Computed values

Crystal & Symmetry & Case & Functional & Result \\
\hline
WN & No. 221 & - & r2SCAN & average Bader atomic charge, W 1.51 e; average Bader atomic charge, N -1.51 e \\
non-polar orthorhombic (Pbcn) HfO2 with W on 6.25% of the cation sites and compensating vacancies on 3.12% of the cation sites & - & stress-free, one quasi-random Hf29W2O64 cell & r²SCAN+rVV10 & mean q$_{B}$(W) 3.16 e; mean q$_{B}$(Hf) 2.73 e; mean q$_{B}$(O) -1.34 e \\
antipolar orthorhombic (Pbca) Hf0.5Zr0.5O2 with W on 6.25% of the cation sites and compensating vacancies on 3.12% of the cation sites & - & stress-free, one quasi-random Zr15Hf14W2O64 cell & r²SCAN+rVV10 & mean q$_{B}$(W) 3.14 e; mean q$_{B}$(Hf) 2.73 e; mean q$_{B}$(Zr) 2.69 e; mean q$_{B}$(O) -1.32 e \\